Ce2Pt4BeSi3 (space group #115) by r²SCAN -> Ce 5d partial density of states at the Fermi level per eV per Ce atom 0.68, Ce 4f partial density of states at the Fermi level per eV per Ce atom 1.15, Pt 5d partial density of states at the Fermi level per eV per Pt atom 0.33, Si 3p partial density of states at the Fermi level per eV per Si atom 0.35
La6BiAs3Te2 (space group #12) by r2SCAN+rVV10 -> La 5d partial density of states at the Fermi level per eV per La atom 0.59, La 4f partial density of states at the Fermi level per eV per La atom 0.083, Bi 6s partial density of states at the Fermi level per eV per Bi atom 0.002, Bi 6p partial density of states at the Fermi level per eV per Bi atom 0.11, As 4s partial density of states at the Fermi level per eV per As atom 0.002, As 4p partial density of states at the Fermi level per eV per As atom 0.061
Pd2PtGa2 (space group #36) by r²SCAN -> Pd 4d partial density of states at the Fermi level per eV per Pd atom 0.23, Pt 5d partial density of states at the Fermi level per eV per Pt atom 0.24, Ga 4s partial density of states at the Fermi level per eV per Ga atom 0.073, Ga 4p partial density of states at the Fermi level per eV per Ga atom 0.29
BaNiGa4 (space group #51) by r²SCAN -> Ba 5d partial density of states at the Fermi level per eV per Ba atom 0.29, Ni 3d partial density of states at the Fermi level per eV per Ni atom 0.35, Ga 4s partial density of states at the Fermi level per eV per Ga atom 0.068, Ga 4p partial density of states at the Fermi level per eV per Ga atom 0.23
V2P (space group P-62m) by r²SCAN -> V 3d partial density of states at the Fermi level per eV per V atom 0.48, P 3p partial density of states at the Fermi level per eV per P atom 0.048
TaSeAt (space group #216) by r2SCAN+rVV10 -> Ta 5d partial density of states at the Fermi level per eV per Ta atom 1.52, Se 4p partial density of states at the Fermi level per eV per Se atom 0.23, At 6p partial density of states at the Fermi level per eV per At atom 0.094
Ni3Ir2B2 (space group #12) by r²SCAN -> Ni 3d partial density of states at the Fermi level per eV per Ni atom 0.85, Ir 5d partial density of states at the Fermi level per eV per Ir atom 1.19, B 2p partial density of states at the Fermi level per eV per B atom 0.12
HfTiAgAu (space group #99) by r²SCAN -> Hf 5d partial density of states at the Fermi level per eV per Hf atom 0.55, Ti 3d partial density of states at the Fermi level per eV per Ti atom 0.89, Ag 4d partial density of states at the Fermi level per eV per Ag atom 0.035, Au 5d partial density of states at the Fermi level per eV per Au atom 0.045